Calculated properties

Calculations on GePSe (C2/m) with HSE06+D3(BJ) yield a theoretical direct band gap of 1.327 eV.
With mBEEF, we obtain for tantalum tungsten sulfide (TaWS5) (C2/c) (at p = 1.5 GPa) a cell volume per atom of 21.0 Å3/atom.
Calculations on In6P4SbAs (C222) with rSCAN yield a theoretical direct band gap of 0.436 eV.
Calculations on barium zinc oxide (Ba2ZnO3) (Immm) (ε_[100] = +1%, uniaxial) with HSE06 yield a unit-cell edge length a of 3.761 Å, a b lattice parameter of 4.256 Å, a cell parameter along the c axis of 13.22 Å, a mass density of 6.089 g/cm³, an average nearest-neighbor distance of 2.239 Å and a shortest center-to-vertex distance in the Ba coordination polyhedron of 2.685 Å.
Calculations on intermetallic Li5MnPt6 (Immm) (non-spin-polarized) with optPBE-vdW yield a theoretical band gap of 0.00 eV.
Calculations on Cd2Pb2SbPAs2 (P1) with r²SCAN yield a cell volume per atom of 30.7 Å3/atom.
With r²SCAN, we obtain for intermetallic CrCu4Rh2Pd (P-4m2) (remark: doubtful: it includes the strain energy of another functional's geometry) an enthalpy of formation of 0.02 eV per atom.
With PBEsol, we obtain for intermetallic Co2Cu5Al (R-3m) (ε_[0001] = -0.75%, uniaxial) a total magnetic moment per atom of 0.38 μ_B/atom.
With PBEsol+DMFT, we obtain for vanadium tin platinum sulfide (VSn2PtS8) (P2/m) (ε_[100] = -1.2%, uniaxial) a max. long-lived d moment (PM state) of 0.995 Bohr magnetons, a largest instantaneous d-electron local moment of 1.930 Bohr magnetons and a mass enhancement m*/m of 2.027.
Calculations on Sr4Ni5Pd3Sn2Ge6 (Fmm2) (fixed Sr4Pd3Au5Sn2Ge6 cell) with HSE06 yield a DOS near E_F (about ±0.4 eV) of 0.433 states/eV per atom.
Calculations on tungsten diarsenide (Cmc21) (ε_[001] = -0.5%, uniaxial) with r²SCAN yield a DOS near E_F (about ±0.2 eV) of 0.182 states/eV per atom, a strain energy per atom of 0.320 meV atom⁻¹ and a tension-positive uniaxial stress of -1.124 GPa.
With PBEsol, we obtain for intermetallic RhCo3Ni2Cu6 (I4/mmm) a K_0 of 199 GPa.
Calculations on Sb4S2TeSeCl4 (Cm) with PET-OMat-S+D3(BJ) (machine-learned potential) (remark: doubtful: it relaxed to a cell whose proportions differ from the given one's by over 8%) yield a cell volume per atom of 27.9 Å3/atom.
With HSE12, we obtain for Hg2BeSTe2 (I-4m2) a theoretical direct band gap of 1.169 eV.
Calculations on Mg4Zn2S3Te3 (P3m1) with LDA yield an average electron effective mass of 0.18 m_0.
With PET-OMat-S (machine-learned potential), we obtain for hafnium vanadium magnesium carbide (HfV3Mg2C2) (P3m1) a G_VRH of 52.98 GPa, a polycrystalline Young's modulus (Hill) of 135.1 GPa, a stiffness matrix element C11 of 194.8 GPa, a stiffness matrix element C12 of 59.51 GPa, a stiffness matrix element C13 of 59.50 GPa and a stiffness matrix element C33 of 157.0 GPa.
Calculations on yttrium cobalt nickel germanide (Y2CoNi4Ge3) (P-4m2) with PBEsol yield an enthalpy of formation of -0.62 eV per atom.
Calculations on titanium molybdenum tantalum carbide (TiMoTaC3) (P3m1) (ε_[0001] = -3%, uniaxial) with M11-L yield a DOS near E_F (about ±0.2 eV) of 0.417 states/eV per atom.
Calculations on ZnCd3SeTe3 (Amm2) with r²SCAN yield a directionally averaged hole effective mass (harmonic mean) of 0.223 m_0.
Calculations on Hf2MnAu9 (P4/mmm) (on the lattice of Nb2MnAu9) with optPBE-vdW yield a total magnetic moment per atom of 0.38 μ_B/atom.
With r²SCAN, we obtain for intermetallic Zr4CoNi (I422) a stiffness matrix element C33 of 162.8 GPa, a stiffness matrix element C44 of 27.65 GPa, a Poisson's ratio (Voigt–Reuss–Hill average) of 0.407, a longitudinal sound velocity v_l (polycrystalline) of 4.593 km/s, a transverse acoustic velocity v_T in polycrystalline form of 1.817 km/s and a Debye temperature derived from elastic moduli of 232.9 K.
With PBEsol, we obtain for PtN2 (Pa-3) (+1% uniaxial strain along [001]) (remark: doubtful) an average electron effective mass of 0.69 m_0.
Calculations on PdS2Br6 (P-1) (at 4 GPa) with TASK yield a theoretical band gap of 0.98 eV.
With BLYP, we obtain for Heusler NbRu2Al a DOS near E_F (about ±0.2 eV) of 0.072 states/eV per atom.
Calculations on W2N3I3 (Pm) with optB88-vdW (remark: doubtful) yield a DOS near E_F (about ±0.2 eV) of 0.325 states/eV per atom.
Experimentally, unstrained GeS2 (amorphous) has a refractive index of 2.2 (at 589 nm). With HSE06+BSE, we obtain for germanium disulfide (I-42d) (ε_[001] = +1.5%, uniaxial) an electron–hole binding energy of the lowest direct excitonic state of 0.587 eV, a first bright exciton energy E_X of 3.304 eV and a refractive index at 589 nm including excitonic effects of 2.568.
Calculations on Zr3PtPdNiAl3 (P-6) with HSE06 yield a theoretical band gap of 0.00 eV.
With SOGGA, we obtain for SrGeBr6 (R-3m) (remark: without LO-TO splitting) a highest optical phonon frequency at Γ of 221 1/cm.
With r2SCAN+D3(BJ), we obtain for HfZr3Se6Te2 (P3m1) (at p = 3 GPa) a cell volume per atom of 24.8 Å3/atom.
With r²SCAN, we obtain for La2CoIn8 (P4/mmm) a mass density of 7.659 g/cm³, an average nearest-neighbor distance of 3.048 Å, a unit-cell edge length a of 4.677 Å, a cell parameter along the c axis of 12.44 Å and a ⟨d_NN⟩ (La site, 12-fold coordination) of 3.336 Å.
Calculations on Ge2Bi2S5 (P-3m1) (+2.4% (0001) biaxial strain, out-of-plane dimension fixed) with r2SCAN+rVV10 yield an average nearest-neighbor distance of 2.743 Å, a shortest center-to-vertex distance in the Ge coordination polyhedron of 2.752 Å and a largest Ge–ligand distance in the first coordination shell of 2.764 Å.
With AM05, we obtain for intermetallic Mn2Au10AlIn (I4/mmm) (non-spin-polarized) (remark: doubtful: it includes the strain energy of another functional's geometry) a ΔE vs. FM start of 2007 meV per Mn atom.